r²SCAN gives an O atom (bonded to 2 In and 2 Zn; 3.57 Å from the defect) at interstitial H (charge -1; as H on metal; nearest metals In at 1.8 Å, Ga at 2.8 Å, In at 3.1 Å, In at 3.1 Å and Zn at 3.2 Å) in amorphous InGaZnO4 of low density (4.75 g/cm³) (remark: not checked against measurements; a learned potential made the glass; usually not the lowest form at this charge; without the cell's charged background, about 0.2 eV higher per unit of positive charge; with the core hole its sign may differ) an initial-state O 1s core-level binding energy shift relative to the O average in the defect-free film of -0.52 eV and a defect-induced initial-state shift in the O 1s binding energy of the same atom of -0.21 eV.
r²SCAN predicts that an O atom (bonded to 1 In and 2 Ga; 3.57 Å from the defect) at an O vacancy holding one H (charge -1; as H on metal; the missing O was bonded to 3 In and 1 Ga; nearest metals In at 2.2 Å, In at 2.2 Å, Ga at 2.6 Å, In at 2.9 Å and In at 3.0 Å) in amorphous In-Ga-Zn-O (In:Ga:Zn = 4:1:1) (remark: not checked against measurements; a learned potential made the glass; metals trap two of the electrons, and in HSE06 such forms are almost never as stable as charge +1; includes a lasting rearrangement of the glass; without the cell's charged background, about 0.2 eV higher per unit of positive charge; with the core hole its sign may differ) has an initial-state O 1s core-level binding energy shift relative to the O average in the defect-free film of 0.63 eV and a defect-induced initial-state shift in the O 1s binding energy of the same atom of 0.27 eV.